Compound & Space group & System & Method & Remark & Result \\
\hline
a-InZnO (In:Zn = 1:1) & - & In atom (bonded to 4 O; to 5 O without the defect; 2.31 Å from the defect) at an O vacancy (charge +2; the missing O was bonded to 4 In; nearest metals In at 2.1 Å, In at 2.3 Å, In at 2.3 Å, In at 2.6 Å and Zn at 3.0 Å) & LAK on r2SCAN geometries & such values missed their lab check, which had only other elements; a learned potential made the glass; the sign means little, as η is near 1 & ¹¹⁵In quadrupole coupling C_Q (eQV_zz/h) 95 MHz \\
vacuum-separated Hf0.5Zr0.5O2 (112) slab containing 8 cation planes and constructed from the tetragonal structure (space group P42/nmc) & - & Miller indices referred to a 3.6 × 3.6 × 5.2 Å cell, alternating Hf and Zr planes, 5 H2O adsorbed per 37 Å² cell on each surface & LDA on r2SCAN+rVV10 geometries & the same calculation in r2SCAN+rVV10 missed its lab check; the film left that phase as it relaxed, and what it became depends on the search; rough, as the bare film leaves this phase & integral adsorption energy per H2O, starting from the uncovered film (negative for exothermic uptake) -1.556 eV \\
ZrC & Fm-3m & H migration by the interstitial mechanism, no tunneling, under 1 bar of H2, as if the solution stayed dilute and no compound formed & r2SCAN + harmonic transition-state theory & not checked against measurements & log10 permeability in atoms/(m·s) at 100 °C 1.1; log10 permeability in atoms/(m·s) at 400 °C 9.0; log10 permeability in atoms/(m·s) at 800 °C 12.7 \\
Ni2Si & Pnma & randomly placed Ni vacancies, 3.1 per 100 lattice sites, or 5% of the Ni sites, atoms at rest, averaged over directions & LDA + Kubo-Greenwood on PBEsol geometries & not checked against measurements; the extrapolation to zero broadening is over 20% unsure; may be somewhat high, as the method gives the perfect crystal a resistivity too & electrical resistivity in the T → 0 limit 28.3 uOhm cm; ratio of residual resistivity ρ0 to defect content 9.1 μΩ cm per % of sites \\
F-containing a-Al2O3 with 7.2 HF/nm² adsorbed (rearranged structure) & - & removal of one surface atom as AlF3(g), surface unit cell of 1.11 nm² & r2SCAN+rVV10 & not checked against measurements; a rebuilt layer, which a real surface needn't reach; an upper bound; one patch of a glass that a learned potential made & minimum removal energy over the sites sampled, any ligands coming from the surface 3.90 eV \\
hafnium diboride & P6/mmm & Ru hopping between interstitial positions & r²SCAN & - & net Bader charge of the Ru atom in the transition state -0.73 e; μ(Ru) at the transition state 0.0 Bohr magnetons; defect relaxation volume in the saddle-point configuration 26.2 Å³; shortest Ru-B interatomic distance at the saddle point 1.99 Å; shortest Ru-Hf interatomic distance at the saddle point 2.10 Å \\
the gas-phase oxidative addition RhCl(PF3)2 + Si2H6 → Rh(SiH3)2Cl(PF3)2 & - & - & ωB97X-D3(BJ) & the bond is only partly broken in the product & reaction entropy change ΔS at 298 K and a pressure of 1 bar -177.1 J/(mol K); zero-point energy correction to the reaction enthalpy 7.3 kJ/mol \\
the reaction TaF3* → TaF2* + F* on Al-terminated Al3Ta(110) & - & - & r2SCAN+rVV10//rev-vdW-DF2 & this method puts whole depositions too far uphill & reaction energy with each species adsorbed separately 0.36 eV \\
gas-phase reaction SiMe2(OMe)2 + H2O → SiMe2(OH)(OMe) + MeOH & - & - & ωB97M(2)//PBE0-D3(BJ) & not checked against measurements; the barrier from the reactants' complex may be much higher & ΔH‡ (298 K), one step, relative to separated reactants 106.9 kJ/mol \\
phosphorus at the coincidence-lattice interface of ruthenium (0001) with the titanium-terminated (111) face of TiN & - & substitution at the most open Ru site, coverage one solute per 1.01 nm², 16 and 13 surface cells matched, relative rotation 13.9°, TiN strained 0.3% and 0.3% & r²SCAN & not checked against measurements; an idealized interface, with no sites tried inside the TiN & E_seg vs. substitutional solute in bulk Ru (E_seg < 0: segregation favored) -0.92 eV \\
clean W(110) & - & reaction SiH2(NEt2)2 → SiH(NEt2)2* + H* (SiH2(NEt2)2 = bis(diethylamino)silane) at a full inhibitor layer of butanethiol (bound by BuSH → C4H9* + S* + ½ H2; 2.7 per nm²), less one molecule per cell,, 1.48 nm² surface unit cell & rev-vdW-DF2//r2SCAN+rVV10 & not checked against measurements; an unconfirmed saddle & TS energy relative to separated reactants -2.79 eV; ΔETS = ETS(with inhibitor) − ETS(without inhibitor), best site on each surface 0.62 eV \\
reaction Al(iPr-amd)Cl* → Al(iPr-amd)* + Cl* on Al/Ni-terminated NiAl(110) & - & iPr-amd: N,N'-diisopropylacetamidinate & RPBE//rev-vdW-DF2 & the top lies below the separated reactants or products & energy barrier for the surface reaction from the adsorbed initial state 0.33 eV \\
the gas-phase dissociative electron attachment e⁻ + ZnHMe → ZnMe + H⁻ & - & - & r2SCAN-D4//ωB97X-D3(BJ) & not checked against measurements & 0 K thermochemical limit for the reaction 2.62 eV \\
bare TiSi2(001) in the C54 phase & - & tetrakis(dimethylamido)hafnium adsorbed on a full inhibitor layer of butanethiol (bound by BuSH → C4H9S* + H*; 5.1 per nm²), less one molecule per cell,, 1.57 nm² surface unit cell & r2SCAN+rVV10 & the slab has a lower form & shortest intermolecular H···H contact (molecule to inhibitor) 2.08 Å; Δz of the precursor's Hf from the undisturbed layer's top heavy atom, positive above it 1.8 Å; net charge of the adsorbed molecule by Bader charge analysis 0.03 e \\
rearranged form of bare β-Si3N4(0001), after replacing 2 N by 3 O at 2.7 places per nm² & - & reaction 2 N(surface) + 3 H2O(g) → 3 O(surface) + 2 NH3(g), surface unit cell of 1.50 nm² & HSE06//r2SCAN+rVV10 & not checked against measurements; a rebuilt layer, which a real surface needn't reach; its edge-sharing tetrahedra may be unusually reactive & average reaction energy from zero to this coverage -5.29 eV; average reaction energy from 2.0 per nm² to this coverage -4.72 eV \\
CpIr(C2H4)2/SiH3CH3 thermal ALD process for IrSi on Si-terminated IrSi(011) (b < a < c) & - & doses: 10 Pa for 2 s then 100 Pa for 10 s, with 5 s purges & a mean-field microkinetic model on optB88-vdW//rev-vdW-DF2 (worse than guessing on published processes) & this model missed its lab check; growth from the precursor alone may be false; the model has no sink for the precursor's carbon, so any that stays limits growth; self-limited growth, off the film's composition, with solid C favoured & net growth per cycle of iridium at a deposition temperature of 300 °C 3.5 atoms/nm²; net growth per cycle of silicon at a deposition temperature of 300 °C 5.9 atoms/nm² \\
adsorbed C2H2 on Ir(211) & - & - & optB88-vdW//rev-vdW-DF2 & the same calculation in rev-vdW-DF2 missed its lab check & energy of adsorption (negative = exothermic) -3.21 eV; formation energy referenced to gas-phase CH4 and H2 1.22 eV \\
copper disulfide & Pnnm & - & TASK & not checked against measurements & G/A (ballistic) across (111) 0.614 ×10¹⁵ S/m²; direction-averaged specific Sharvin conductance 0.613 ×10¹⁵ S/m² \\
F_O in amorphous In-Ga-Zn-O (In:Ga:Zn = 1:1:4) & - & O site whose first shell was Zn at 1.99, 2.03, 2.04 and 2.09 Å, electron chemical potential at the CBM, atomic chemical potentials set by ½F2 and ½O2 & r²SCAN & a learned potential made the glass; not checked against measurements; one site in one model; in a larger cell the conduction band may take its electrons & E_form, charge state -1 0.70 eV \\
hydroxylated α-cristobalite SiO2(101) (single silanols, 4.9 OH/nm²) & - & band of the bend of CH bonded to two C and Hf (the 2nd highest in wavenumber of 6 such; one mode per cell) at the reacting site after the step O-Hf(C5H5)(NMe2)2* → O-HfH(C5H5)(NMe2)* + MeN=CH2 (earlier: HfCp(NMe2)3 binds at O-H and loses NMe2 as HNMe2), 1.6 nm² supercell & GGA-PBEsol & such values missed their lab check in r2SCAN+rVV10; the product may have lower forms & harmonic normal-mode frequency 1221 cm⁻¹ \\
ruthenium & P63/mmc & migration of a substitutional Zn impurity atom into a neighboring V_Ru, hop length 2.7 Å, hop vector (1, 1, 0) in units of the lattice vectors a, b, c & RPBE + a wind-force scattering model & the same calculation in r2SCAN missed its lab check; its sign is often wrong in transition metals & wind effective valence times resistivity, K, with the current parallel to the atomic jump (negative sign for a wind force along the electron flow) 38 uOhm cm \\
gaseous Pt(CO)2(PH3) & - & name: dicarbonyl(phosphine)platinum & ωB97M-V without VV10//ωB97X-D3(BJ) & - & magnitude of the dipole moment 3.16 D \\
amorphous 4:2:3 indium-gallium-zinc oxide & - & O atom (bonded to 1 Ga and 2 Zn; 2.65 Å from the defect) at interstitial H (charge -1; as H on metal; nearest metals Zn at 1.7 Å, In at 2.0 Å, Zn at 2.4 Å, Ga at 3.2 Å and In at 3.2 Å) & r²SCAN & not checked against measurements; a learned potential made the glass; usually not the lowest form at this charge; without the cell's charged background, about 0.2 eV higher per unit of positive charge; with the core hole its sign may differ & ΔEB(O 1s, initial state) with respect to the pristine-film O average -0.67 eV; ΔEB(O 1s, initial state) with respect to the same site in the defect-free cell -0.29 eV \\
O interstitial in amorphous InGaZnO4 & - & charge state -1, bonded neighbors of O: Ga (1.99 Å), Ga (2.03 Å), In (2.31 Å) & r²SCAN & a learned potential made the glass & QTAIM charge of that O atom -1.09 e \\